Task: estimate the DFT-PBEsol result for tetragonal C1 Mo2 (I4/mcm).
Answer: volume 11.5 Å³ per atom

Task: estimate the DFT-PBEsol result for the (100) surface of FrGaP (Immm) (7.7 Å film).
Answer: electron affinity 2.58 eV

Task: estimate the DFT-PBEsol result for the (001) surface plane of tetragonal Ba1 Ge4 Pd4 (I4/m) (thickness t = 4.8 Å).
Answer: surface energy 0.76 J/m²

Q: What does DFT-PBEsol give for the (010) surface of Bi3AsSe3 (P21/m) (10.5 Å film)?
A: The ionization potential is 4.77 eV.